Computed values

1. Si(111) with coverages θ_P = 2/3 and θ_H = 1/3 at strain ε = +1%: LDA grafting energy (ΔE_graft) 0.138 eV per site, IP 5.26 eV, vacuum level relative to the conduction band minimum 4.85 eV